Task: estimate the r²SCAN+U result for FeOF [P-6m2].
Answer: crystal density 4.08 g/cm³ and signed distance to the hull of all other phases (positive above) 95 meV/atom
In the lab, FeOF (rutile, P42/mnm) shows a density of 4.53 g/cm³ (directly observed density).

Q: What does rev-vdW-DF2 give for pyrite-type CuTe2?
A: The crystal density is 7.32 g/cm³ and the DOS at E_F is 0.576 per eV per atom.

Q: What does r2SCAN give for Sc2TaC2N [P-3m1]?
A: The crystal density is 7.37 g/cm³, the signed distance to the hull of all other phases (positive above) is 13 meV/atom, the crystal binding energy relative to isolated atoms is 7.25 eV atom⁻¹ and the DOS at E_F is 0.11 per eV per atom.

Q: What does r²SCAN+rVV10 give for In2S3 [R-3c]?
A: The crystal density is 4.91 g/cm³, the signed distance to the hull of all other phases (positive above) is 9 meV/atom and the crystal binding energy relative to isolated atoms is 3.67 eV atom⁻¹.
In the lab, In2S3 (I41/amd) shows a cohesive energy of 3.45 eV per atom (heats of formation). In the lab, In2S3 (β, I41/amd) shows a density of 4.63 g/cm³ (300 K).